Simulation summary

1. GeNiPtSi (space group P2₁, No. 4), (100) face, slab thickness = 10.8 Å: LDA density of states within about 0.2 eV of the Fermi energy 0.392 states/eV per atom
2. Ru₂TaTi (space group Fm-3m, No. 225), (110) face, slab thickness = 6.6 Å: LDA (VWN) (remark: doubtful) density of states within about 0.2 eV of the Fermi energy 0.758 states/eV per atom
3. GeSiW (space group I4mm, No. 107), (110) face, slab thickness = 13.8 Å: PBEsol density of states within about 0.2 eV of the Fermi energy 0.550 states/eV per atom
4. L12 MnPt3 (space group Pm-3m): r2SCAN density of states within about 0.2 eV of the Fermi energy 0.725 states/eV per atom, mean Fermi velocity ⟨vF⟩ 4.707 10⁵ m/s, spin polarization ratio near the Fermi energy 20.21 %, max. atomic spin moment ms 4.089 Bohr magnetons; vs expt.: ordered moment = 3.6 μB (Cu3Au type, for Mn, 77 K, atomically ordered)
5. MoCoSi, (110) film, about 8 Å thick (on the ordered crystal's own axes), with Pt for the outermost Co: AM05 density of states within about 0.2 eV of the Fermi energy 0.629 states/eV per atom, spin polarization ratio near the Fermi energy 42.81 %, max. atomic spin moment ms 0.457 Bohr magnetons
6. Sc₂V (space group P-6m2, No. 187): PBE density of states within about 0.2 eV of the Fermi energy 1.013 states/eV per atom, mean Fermi velocity ⟨vF⟩ 2.772 10⁵ m/s, spin polarization ratio near the Fermi energy -45.13 %, max. atomic spin moment ms 1.287 Bohr magnetons
7. CSSiZn (space group R3m, No. 160), two-dimensional crystal, 3 monolayers: PBE+D4 density of states within about 0.2 eV of the Fermi energy 0.225 states/eV per atom
8. ordered Hf₀.₅Ti₀.₅SSe (space group P2/m, No. 10), two-dimensional crystal, 1 layer thick: PBE+D3(BJ) (remark: doubtful) density of states within about 0.2 eV of the Fermi energy 0.109 states/eV per atom
9. NiCuSe2S2 (space group P2/m): PBEsol density of states within about 0.2 eV of the Fermi energy 0.543 states/eV per atom
10. MnP-type NiSi (space group Pnma), (001) surface, 11.2 Å film: PBE density of states within about 0.2 eV of the Fermi energy 0.416 states/eV per atom
11. TiSi (space group Cmmm), (010) surface, 6.2 Å film: PBEsol density of states within about 0.2 eV of the Fermi energy 0.740 states/eV per atom
12. AlB2-type B₂Sc, (11-20) face, slab thickness = 6.3 Å: PBE (remark: doubtful) density of states within about 0.2 eV of the Fermi energy 0.587 states/eV per atom
13. Se₄TaW (space group C2/m, No. 12), two-dimensional crystal, 1 layer thick: PBE density of states within about 0.2 eV of the Fermi energy 0.555 states/eV per atom
14. NV₂ (space group I4₁/amd, No. 141), (110) face, slab thickness = 7.0 Å: PBEsol density of states within about 0.2 eV of the Fermi energy 0.947 states/eV per atom
15. BCNb₂Ta₂ (space group P-3m1, No. 164), (10-10) face, slab thickness = 5.4 Å: rev-vdW-DF2 density of states within about 0.2 eV of the Fermi energy 0.736 states/eV per atom
16. Al₂Ti, film with its surfaces parallel to the (001) planes, roughly 12 Å in thickness, outermost Al sites occupied by Ge: PW91 density of states within about 0.2 eV of the Fermi energy 0.517 states/eV per atom
17. Ti2GaAl (space group Pmmm), (110) surface, 4.6 Å film: PBE density of states within about 0.2 eV of the Fermi energy 1.635 states/eV per atom
18. C₅HfTa₂V₂ (space group Imm2, No. 44), (010) face, slab thickness = 4.4 Å: PBEsol density of states within about 0.2 eV of the Fermi energy 0.434 states/eV per atom
19. alpha-MoSi₂, (001) face, slab thickness = 15.6 Å: PBE density of states within about 0.2 eV of the Fermi energy 0.255 states/eV per atom
20. Au₂P₂Pb (space group Cmcm, No. 63), (110) face, slab thickness = 12.7 Å: r2SCAN (remark: doubtful) density of states within about 0.2 eV of the Fermi energy 0.288 states/eV per atom
21. FeNi₃, film with its surfaces parallel to the (111) planes, ca. 8 Å thick: revPBE density of states within about 0.2 eV of the Fermi energy 0.784 states/eV per atom, max. atomic spin moment ms 3.005 Bohr magnetons
22. Ti, film with its surfaces parallel to the (0001) planes, roughly 9 Å in thickness, outermost Ti sites occupied by Ag: WC density of states within about 0.2 eV of the Fermi energy 1.061 states/eV per atom
23. MoS₂Se₂Sn (space group Cm, No. 8), two-dimensional crystal, 2 monolayers: r2SCAN (remark: doubtful: the k-mesh, or the interpolation on it, may be too coarse) density of states within about 0.2 eV of the Fermi energy 0.274 states/eV per atom
24. CZr, film with its surfaces parallel to the (001) planes, roughly 9 Å in thickness, outermost Zr sites occupied by Hf: LDA density of states within about 0.2 eV of the Fermi energy 0.160 states/eV per atom